LAK gives W on Mo's site in a stack of monoclinic HfO2(010) between Mo(110) electrodes with 5.6 more O per nm² (electrode plane in contact with the oxide, interface 1, first shell of 9 Mo + 2 O, defect coverage 9.4×10¹³ cm⁻²) (remark: one site in one model; not checked against measurements) a formation energy at the electrode's Fermi level (against bcc W and bcc Mo) of 0.42 eV. LAK gives B_i in the amorphous HfO₂ plus amorphous SiO₂ stack between TiN(001) electrodes, with an excess O areal density of 1.7 nm⁻² (1.5 Å from the electrode's outer plane at interface 1 (with the amorphous HfO2), 8.6×10¹³ per cm²) (remark: one site in one model; includes a wider rearrangement of the stack; not checked against measurements) a formation energy at the electrode's Fermi level (against α-rhombohedral B) of 2.06 eV. r2SCAN meta-GGA gives O interstitial in a stack of monoclinic HfO₂(010) between two TiN(001) electrodes with 3.7 more O per nm² (at a distance of 6.9 Å from the surface atomic plane of the electrode at interface 1, within monoclinic HfO₂, areal concentration 9.4×10¹³ cm⁻²) (remark: one site in one model; the defect moves or rebonds away from this site; a lone defect's would differ; only one void was searched; not checked against measurements) a formation energy at the electrode's Fermi level (against O2 molecules) of -0.88 eV. HSE06 hybrid DFT predicts that interstitial H in a stack of amorphous ZrO2 between TiN(001) electrodes with 5.2 more O per nm² (2.7 Å inside the electrode from interface 1, 8.6×10¹³ per cm²) (remark: one site in one model; not checked against measurements) has a formation energy at the electrode's Fermi level (against H2 molecules) of 2.41 eV. HSE06 hybrid DFT predicts that F on O's site in a stack of amorphous SiO₂ between TaN(001) electrodes with 4.0 more O per nm² (distance to the outermost electrode plane 9.2 Å, interface 1, in am-SiO₂, coordination 2 Si, sheet density 8.0×10¹³ cm⁻²) (remark: one site in one model; a lone defect's would differ; not checked against measurements) has a formation energy at the electrode's Fermi level (against F2 molecules and O2 molecules) of 1.90 eV.